DFT results

r2SCAN meta-GGA run on Hf3Ga2 [Cmmm] finished: shear modulus = 70 GPa, Young's modulus = 177 GPa
DFT (PBE) run on NiTaB [Cmcm] finished: density = 12.38 g/cm³, energy above competing phases = 9 meV/atom, cohesive energy = 7.01 eV/atom, states at Fermi level = 0.37 per eV per atom
r2SCAN meta-GGA run on Be₂Co₃P [P3̄m1] finished: density = 7.00 g/cm³, energy above competing phases = 5 meV/atom, cohesive energy = 4.58 eV/atom, states at Fermi level = 0.30 per eV per atom
r2SCAN meta-GGA run on IrCo₅Ta₂ [P4/mmm] finished: net moment = 0.46 μB/atom
r2SCAN+rVV10 run on Fr2YBr5 [P4/mmm] finished: net moment = 0.00 μB/atom
r2SCAN meta-GGA run on Sr2BN2(N3) [P-6m2] finished: energy of formation = -0.80 eV/atom
r2SCAN+D3 run on zinc-blende CdTe [F-43m] finished: net moment = 0.00 μB/atom
an optimally tuned hybrid (PBE-based) run on HgSrF₄ [I4₁/amd] finished: tuned share of exact exchange at short range = 38.7 %, spread of the Wannier function that it's tuned on = 0.74 Å²
r2SCAN+U run on Mg3CoO4 [I4/mmm] finished: net moment = 0.00 μB/atom
r2SCAN meta-GGA run on FeMn₃Se₅ [Cm] finished: density = 4.95 g/cm³, energy above competing phases = 74 meV/atom, cohesive energy = 3.68 eV/atom, states at Fermi level = 0.37 per eV per atom
r2SCAN meta-GGA run on Zr₂ThSbO₄ [P4/mmm] finished: net moment = 0.00 μB/atom
DFT (PBE) run on AgTlI₄ [C2] finished: density = 3.42 g/cm³, energy above competing phases = 41 meV/atom, cohesive energy = 1.91 eV/atom